First-principles data

We ran PET-OMAD-S (machine-learned potential) on BeGaAlSe4 (I-4) and found that its ΔHf is -0.72 eV per atom. When Hf4AuGeC2 (P-6m2, #187) is calculated with DFT-HSE06 (remark: doubtful: it includes the strain energy of another functional's geometry), the ΔHf is -0.84 eV per atom. When Al4CS4 (Cmc2_1, #36) is calculated with DFT-PBEsol, the ΔHf is -0.77 eV per atom. When alpha-silver aluminium oxide is calculated with PBEsol+D3(BJ) (remark: doubtful: it includes the strain energy of another functional's geometry), the ΔHf is -2.07 eV per atom. When HfSn2S4Se2 (Cm, #8) is calculated with PET-OMAD-S+D3(BJ) (machine-learned potential), the ΔHf is -0.82 eV per atom. When Ag3ScIn2Se6 (C2/m, #12) is calculated with DFT-HSE06, the ΔHf is -0.70 eV per atom. When Cd6TeS4Se (Cm, #8) is calculated with DFT-PBEsol, the ΔHf is -0.58 eV per atom. We ran PET-OMAD-S (machine-learned potential) on PbGe8C (R3m, #160) and found that its ΔHf is 0.38 eV per atom. We ran TPSS on strontium fluorotitanate (Fm-3m, #225) (remark: doubtful: it includes the strain energy of another functional's geometry) and found that its ΔHf is -3.65 eV per atom. We ran DFT-r2SCAN on Al4RhNi (I422) and found that its ΔHf is -0.58 eV per atom. When MgCd5S2Te4 (P3m1) is calculated with DFT-PBEsol, the ΔHf is -0.51 eV per atom. When K5AuI2Br2 (Cm, #8) is calculated with DFT-r2SCAN, the ΔHf is -1.60 eV per atom. When MgZn5Se6 (P3m1, #156) is calculated with DFT (LDA), the ΔHf is -0.68 eV per atom. We ran SevenNet-0+D3(BJ) (machine-learned potential) on GeInSbSe (P3m1, #156) and found that its ΔHf is -0.21 eV per atom. When Bi3SbS4O4 (Amm2) is calculated with DFT-r2SCAN, the ΔHf is -0.84 eV per atom. When NbRh (Pm-3m, #221) is calculated with MACE-MPA-0 (machine-learned potential), the ΔHf is -0.19 eV per atom. We ran rVV10 on SrAu2MgGe (Imm2, #44) and found that its ΔHf is -0.58 eV per atom. We ran DFT-PBEsol on InGaSe2 (C2/c, #15) and found that its ΔHf is -0.47 eV per atom. We ran DFT (LDA) on TaRhCu2 (I-4m2, #119) (remark: doubtful: it includes the strain energy of another functional's geometry) and found that its ΔHf is -0.20 eV per atom. When NbRh2Cu (P4/mmm, #123) is calculated with vdW-DF3-opt1, the ΔHf is -0.40 eV per atom. We ran DFT-r2SCAN on BaAgF6 (R-3m, #166) and found that its ΔHf is -2.23 eV per atom. We ran DFT-r2SCAN on MgZnZr2Rh2 (Imma, #74) and found that its ΔHf is -0.54 eV per atom. When B3PAsSb (Cm, #8) is calculated with PET-OMAD-S (machine-learned potential), the ΔHf is 0.01 eV per atom. We ran SG4 on Ru2TiMoSi4 (Pm, #6) (remark: doubtful: it includes the strain energy of another functional's geometry) and found that its ΔHf is -0.56 eV per atom.